| crystal | symmetry | system | theory | remark | result |
|---|---|---|---|---|---|
| InF3(01-12) surface | - | reaction In* + 3 F* + THF(g) → In vacancy + InF3(THF)(g) at a top In atom (originally bonded to 6 F), 1.17 nm^2 surface supercell | rev-vdW-DF2//r2SCAN+rVV10 | not checked against measurements | overall reaction energy per atom removed 3.08 eV |
| amorphous Ga-Zn-O with Ga:Zn = 5:1 | - | Ga atom (bonded to 4 O at 1.83 to 1.87 Å), sample 6, generated by quenching, no defect introduced | HSE06 on r2SCAN geometries | such values missed their lab check; a learned potential made the glass | quadrupole coupling C_Q of ⁷¹Ga -12.4 MHz |
| gaseous Zr(OMe)3 | - | name: trimethoxozirconium | G0W0@ωB97X-D3(BJ)//ωB97X-D3(BJ) | not checked against measurements | binding energy of occupied level 1 (counted from the highest, with levels of like energy grouped) 6.1 eV; binding energy of occupied level 2 (counted from the highest, with levels of like energy grouped) 10.2 eV; binding energy of occupied level 3 (counted from the highest, with levels of like energy grouped) 10.7 eV; binding energy of occupied level 4 (counted from the highest, with levels of like energy grouped) 14.8 eV; binding energy of occupied level 5 (counted from the highest, with levels of like energy grouped) 15.2 eV; binding energy of occupied level 6 (counted from the highest, with levels of like energy grouped) 15.3 eV |
| monoclinic hafnium dioxide | P2_1/c | nearest-neighbor Sn_Hf–Ta_Hf pair, charge 0, spin 1/2, about C1 symmetry, nucleus: Hf with 7 O at 2.05 to 2.24 Å, 3.96 Å from the atom with the most spin | r2SCAN on HSE06 geometries | hardly checked against measurements for such a metal; this charge is never the stable one; the isotropic part lacks core polarization | isotropic ¹⁷⁷Hf hyperfine coupling a 6.59 MHz; axial ¹⁷⁷Hf hyperfine coupling b (A∥ = a + 2b) 0.66 MHz |
| gaseous Ru(C7H9O2)3 (C7H9O2 has SMILES CC(=O)C1=C([O-])CCC1) | - | of the crystal in space group P21/c, Z = 4 (primitive cell), hypothetical packing adopted from the Al analogue | rev-vdW-DF2 | - | dipole moment 1.03 D; mean Ru-O bond length 2.008 Å |
| H interstitial near the HfO2/GaAs(110) interface | - | 0.2 Å into the GaAs from interface 2, the lower (110) face of GaAs against HfO2, bonded to 1 O at charge +1, bonded to 2 Hf at charge -1 | HSE06 | one site in one model; one charge is only metastable; its depth differs with its charge; this method missed its lab check | transition level above valence band of GaAs (0/-1) -0.20 eV; transition level below conduction band of GaAs (0/-1) 1.45 eV; transition level above valence band of amorphous HfO2 (0/-1) 2.90 eV; transition level below conduction band of amorphous HfO2 (0/-1) 2.65 eV |
| clean Mo(110) | - | surface Mo atom (bonded to 10 Mo, and to W of the adsorbate; level with the adsorbate-free surface's top heavy atom) beside reacted W(NtBu)2(NMe2)2 (split into C10H24N3W (on Mo) and C2H6N (on Mo)), adsorption density 0.65 nm⁻² | PBEsol ΔSCF on r2SCAN+rVV10 geometries | its lab check passed, but had no case like this; other products may be lower | core-level Mo 3d5/2 binding energy (from the Fermi level, calibrated to one measured line) 227.58 eV; core-level Mo 3d5/2 binding-energy shift (relative to the substrate's own line) -0.31 eV |
| amorphous Ga-Zn oxide (Ga:Zn = 1:5) | - | 12 non-hydroxyl O atoms (those within 4 Å of the defect) at interstitial H (charge +1; as a hydroxyl; nearest metals Zn at 2.5 Å, Zn at 2.5 Å, Ga at 2.7 Å, Zn at 2.9 Å and Zn at 3.3 Å) | r2SCAN | not checked against measurements; a learned potential made the glass; without the cell's charged background, about 0.2 eV higher per unit of positive charge | mean initial-state O 1s binding-energy shift (relative to the same atoms without the defect) 0.06 eV |
| wurtzite gallium(III) nitride | - | nearest-neighbor S_N–V_Ga pair, charge 0, spin 1, about C1 symmetry, nucleus: Ga with 4 N at 1.93 to 1.96 Å, 1.93 Å from the atom with the most spin, the higher in isotropic coupling's size of 2 such | DD-PBE0 on HSE06 geometries | the isotropic part lacks core polarization | isotropic ⁶⁹Ga hyperfine coupling a -48.0 MHz; axial ⁶⁹Ga hyperfine coupling b (A∥ = a + 2b) 0.43 MHz |
| TiCl4/Al3Ti(110) (Al termination, C2H5 precoverage 5.7 nm⁻²) | - | cell cross-section 1.4 nm^2 | RPBE//rev-vdW-DF2 | the same calculation in rev-vdW-DF2 missed its lab check on clean surfaces; it binds differently on the clean surface | change in adsorption energy from the clean surface (positive if weaker) 1.34 eV |
| amorphous SiO2 with 4.1 OH per nm² | - | reaction O-H* + O-Ti(OEt)3* → (O)2Ti(OEt)2* + EtOH (later ligand exchange; following O-H* + Ti(OEt)4 → O-Ti(OEt)3* + EtOH; the grafted Ti is bonded to one O of the surface), 1.45 nm² cell | transition-state theory on rev-vdW-DF2//r2SCAN+rVV10 | r2SCAN+rVV10 missed its lab check on barriers; may be largely strain; one patch of a glass that a learned potential made; the products lie above the transition state | log10 of the rate constant of crossing the barrier in s⁻¹ (100 °C) 4.0; log10 of the rate constant of crossing the barrier in s⁻¹ (200 °C) 5.7; log10 of the rate constant of crossing the barrier in s⁻¹ (300 °C) 6.8; log10 of the rate constant of crossing the barrier in s⁻¹ (400 °C) 7.6 |
| a-InGaZnO (In:Ga:Zn = 2:1:3) | - | O atom (bonded to 2 In and 2 Zn; 3.21 Å from the defect) at an O vacancy holding one H (charge -1; as H on metal; the missing O was bonded to 1 In and 3 Zn; nearest metals Zn at 2.0 Å, Zn at 2.2 Å, In at 2.2 Å, Zn at 2.4 Å and Zn at 3.2 Å) | r2SCAN | such values missed their lab check; a learned potential made the glass; it may ionize in a larger cell; metals trap two of the electrons, and in HSE06 such forms are almost never as stable as charge +1 | quadrupole coupling C_Q of ¹⁷O 4.03 MHz; field-gradient asymmetry η 0.60 |